- monoclinic Al4In3P2As5 in Cm: LDA (remark: doubtful: it includes the strain energy of another functional's geometry) E_form -0.36 eV/atom
- tetragonal Ta2TiHfGe2 in I4mm: PBEsol E_form -0.56 eV/atom
- W3Mo in P4/nmm: SevenNet-l3i5 (machine-learned potential) E_form -0.02 eV/atom
- CrRh in Cmmm: r2SCAN E_form 0.08 eV/atom
- tetragonal CuSr2O2ClBr in I4mm: r2SCAN E_form -2.30 eV/atom
- rhombohedral CoCuS2 in R-3m: r2SCAN E_form -0.42 eV/atom
- tetragonal BiMg4Rb4As3 in I4mm: SCAN+rVV10 (remark: doubtful: it includes the strain energy of another functional's geometry) E_form -0.72 eV/atom
- tetragonal SnNi2Zr2 in P4_2/mnm: vdW-DF (remark: doubtful: it includes the strain energy of another functional's geometry) E_form -0.49 eV/atom